crystal	space group	theory	density of states at the Fermi level [per eV per atom]
AlRhNiY$_{2}$	Imm2, no. 44	r²SCAN	0.76